Compound & Space group & System & Functional & d$_{min}$(Sr–Sb), q = 0 [Å] & Displacement of Sr from the lattice site in charge state 0 [Å] & d$_{min}$(Sr–Sb), q = -1 [Å] & Displacement of Sr from the lattice site in charge state -1 [Å] \\
\hline
zinc-blende InSb & No. 216 & Sr$_{In}$ & DD-RSH-CAM & 3.09 & 1.33 & 3.08 & 2.25 \\